## otherwise bare GaAs(110), reaction AsH2C(CH3)3(g) + CH3* → AsHC(CH3)3* + CH4(g) (exchange with a surface group; the molecule's H atom bonds to the surface group's C atom, and the rest of the molecule stays on the surface) at a surface Ga atom, H on an adjacent As, 1.35 nm² surface cell
r2SCAN+rVV10 results
Bader partial charge of the reacting carbon atom at the transition state: -0.45 e
Bader partial charge of the reacting arsenic atom at the transition state: 0.29 e
Bader partial charge of the reacting hydrogen atom at the transition state: 0.18 e

## a regular Si-Si bond with added H and OH near the interface of Si4O5N2 on Si(001), 0.1 Å into the amorphous Si4O5N2 from interface 2
HSE06 hybrid DFT results
remark: one site in one model; its depth differs with its charge
net spin magnetic moment in charge state 0: 0.00 Bohr magnetons